{"formula": "Al4 Cu2 Ti3", "sg": "No. 12", "case": "(1 1 0) surface, slab thickness = 11.2 Å", "xc": "HISS", "remark": "doubtful: it includes the strain energy of another functional's geometry", "surface energy [J/m²]": 2.07}
{"formula": "PtPd3", "sg": "I4/mmm", "case": "(100) surface, 5.8 Å film", "xc": "mBEEF", "remark": "doubtful: it includes the strain energy of another functional's geometry", "surface energy [J/m²]": 1.61}
{"formula": "α-TeVO4", "case": "(0 0 1) surface, slab thickness = 6.0 Å", "xc": "GGA-PBEsol", "surface energy [J/m²]": 0.51}
{"formula": "Bi2 Hg1 Sn2", "sg": "No. 2", "case": "(1 0 0) surface, slab thickness = 17.6 Å", "xc": "r²SCAN", "remark": "doubtful: it includes the strain energy of another functional's geometry", "surface energy [J/m²]": 0.41}
{"formula": "Pb1 Po2 Sn1", "sg": "No. 166", "case": "(11-20) surface, slab thickness = 9.2 Å", "xc": "GGA-PBEsol", "surface energy [J/m²]": 0.29}
{"formula": "antimony thiophosphate (SbPS4)", "sg": "No. 20", "case": "(1 1 0) surface, slab thickness = 10.9 Å", "xc": "LDA", "remark": "doubtful: it includes the strain energy of another functional's geometry", "surface energy [J/m²]": -0.06}
{"formula": "Au2 Se4 Si1 Sr1", "sg": "No. 23", "case": "(0 1 0) surface, slab thickness = 19.3 Å", "xc": "HSE06", "surface energy [J/m²]": 0.35}
{"formula": "Cd3S2Se", "sg": "Cc", "case": "(010) surface, 7.3 Å film", "xc": "r²SCAN", "surface energy [J/m²]": 0.37}